formula, symmetry, case, functional, average electron effective mass [m_e]
Lu2Si2O7, Fd-3m, -, DFT (PBEsol), 1.12
monoclinic MgZnO2, "Cm, no. 8", -1.2% [010] uniaxial strain, TPSS, 0.26